DFT results

We ran r2SCAN meta-GGA on orthorhombic BaPt2Ga3 [Cmcm, #63] and found that its Ba 5d contribution to N(E_F) in states per eV per Ba atom is 0.41, its Pt 5d contribution to N(E_F) in states per eV per Pt atom is 0.29, its Ga 4s contribution to N(E_F) in states per eV per Ga atom is 0.029 and its Ga 4p contribution to N(E_F) in states per eV per Ga atom is 0.33.
When tetragonal Y2ZrAs3 [I4/mmm, #139] is calculated with r2SCAN meta-GGA, the average atomic basin volume of yttrium from Bader analysis is 15.1 Å³, the average atomic basin volume of zirconium from Bader analysis is 15.5 Å³ and the average atomic basin volume of arsenic from Bader analysis is 30.8 Å³.
We ran r2SCAN meta-GGA on monoclinic BaZrGe2O7 [C2, #5] and found that its bulk modulus B is 102 GPa.
We ran r2SCAN shifted to the HSE06 gap on trigonal BaZnSbH [P3m1, #156] and found that its computed energy difference ΔE (absorption onset minus band gap) is 0.34 eV, its direct absorption onset at α = 10 μm⁻¹ is 2.14 eV, its direct absorption coefficient at 589 nm is 5.8 per μm and its limiting efficiency of a 0.5-micrometre-thick solar cell based on the direct absorption spectrum is 18.1 %.
We ran r2SCAN meta-GGA on ScGeSbO6 [P42nm] and found that its basal-plane hole effective mass is 1.7 m_0 and its m_h* along c is 2.0 m_0.
We ran r2SCAN meta-GGA on BiSc6Se5 [C2/m] and found that its product of resistivity and electron mean free path along the least favourable axis is 25.4 ×10⁻¹⁶ Ω m².
When trigonal InGaWO6 [P-31c, #163] is calculated with r2SCAN meta-GGA, the electron effective mass m* is 1.50 m_0.
When tetragonal RhIrAl2 [P4/mmm, #123] is calculated with r2SCAN meta-GGA, the interband ε_2 at 0.5 eV is 18, the interband ε_2 at 0.75 eV is 24, the interband ε_2 at 1 eV is 27, the interband ε_2 at 1.25 eV is 25, the interband ε_2 at 1.5 eV is 18 and the interband ε_2 at 2 eV is 13.